Simulation summary

When the reaction O-H* + HfCl4 → O-HfCl3* + HCl at a full inhibitor layer of aniline (bound by aniline → C6H6N* + H*; 1.4 per nm²), less one molecule per cell, on SiO2 (amorphous, dried, strained exposed Si, 1.4 free OH/nm²) (in-plane cell area 1.45 nm²) is calculated with ωB97M-V//r2SCAN+rVV10 (remark: not checked against measurements; one patch of a glass that a learned potential made; the slab has a lower form), the saddle-point energy relative to the isolated reactants is -0.05 eV, the energy barrier with respect to the adsorbed state is 1.40 eV, the ΔETS, inhibited minus uninhibited surface, each at its best site is 0.22 eV, the energy of the adsorbed products relative to the separated reactants is -0.74 eV and the ΔE, separated reactants → separated products is -0.21 eV.
We ran r2SCAN+rVV10 on the reaction Hf(NMe2)4 → Hf(NMe2)3* + NMe2* (Hf(NMe2)4 = tetrakis(dimethylamido)hafnium) at a full inhibitor layer of methoxytrimethylsilane (bound by SiMe3(OMe) → SiC4H11O* + ½ H2; 2.5 per nm²) on bare (0001) face of ruthenium (in-plane cell area 1.57 nm²) (remark: not checked against measurements; from a constrained structure, not a true saddle; the inhibitors move aside, over an unknown barrier) and found that its saddle-point energy relative to the isolated reactants is 0.49 eV, its energy barrier with respect to the adsorbed state is 1.23 eV and its ΔETS, inhibited minus uninhibited surface, each at its best site is 3.69 eV.
We ran rev-vdW-DF2//r2SCAN+rVV10 on the reaction [C2H5O]* + Ru(EtCp)2 → EtCp* + [C2H5O]Ru(EtCp) (Ru(EtCp)2 = bis(ethylcyclopentadienyl)ruthenium) at a full inhibitor layer of ethanol (bound by EtOH + OH* → C2H5O* + H2O; 5.4 per nm²) on amorphous Al2O3 with 7.2 OH/nm² (in-plane cell area 1.11 nm²) (remark: not checked against measurements; from a constrained structure, not a true saddle; one patch of a glass that a learned potential made; the slab has a lower form) and found that its saddle-point energy relative to the isolated reactants is 4.22 eV and its energy barrier with respect to the adsorbed state is 4.88 eV.
When the reaction Mo(CO)6 → MoC6O6(NH2)* (in which the surface's Si-N bond parts, with what it took from the surface in brackets) at a full inhibitor layer of methanesulfonic acid (bound by MeSO3H + NH2* → CH3SO3* + NH3; 3.4 per nm²), less one molecule per cell, on amorphous Si3N4, surface groups: 4.3 NH2/nm² + 4.3 NH/nm² (in-plane cell area 1.16 nm²) is calculated with rev-vdW-DF2//r2SCAN+rVV10 (remark: not checked against measurements; its edge-sharing tetrahedra may be unusually reactive; one patch of a glass that a learned potential made; the slab has a lower form), the saddle-point energy relative to the isolated reactants is 1.54 eV, the energy barrier with respect to the adsorbed state is 2.12 eV, the ΔETS, inhibited minus uninhibited surface, each at its best site is 0.50 eV and the energy of the adsorbed products relative to the separated reactants is 0.51 eV.